When Cd2Mg3S3Se2 (space group Imm2) (+1.6% biaxial strain in the (010) plane, other dimensions held) is calculated with optB88-vdW, the calculated minimum direct band gap is 1.870 eV.
When Hg6TeSe5 (space group P1) is calculated with HSE12s, the calculated minimum direct band gap is 1.073 eV.